First-principles data

crystal	system	functional	remark	result
C + Os system (two neutral atoms in free space)	lowest potential curve found, separated-atom asymptote set to zero	scalar-relativistic Hartree-Fock	not checked against measurements; lacks spin-orbit coupling, which matters here	interaction energy at a separation of 0.8 Å 126.4 eV; interaction energy at a separation of 0.9 Å 71.88 eV; interaction energy at a separation of 1 Å 39.78 eV; interaction energy at a separation of 1.1 Å 21.12 eV; interaction energy at a separation of 1.2 Å 10.21 eV; interaction energy at a separation of 1.3 Å 3.933 eV
W(110) with a 0.5 ML p(2×1) O overlayer in threefold hollow sites	reaction MoO2Cl2 → MoO2Cl* + Cl* (dissociative adsorption), cell cross-section 1.13 nm² parallel to the surface	r²SCAN+rVV10	not checked against measurements	reaction energy for the lowest-energy site found, from separated reactants to product -2.78 eV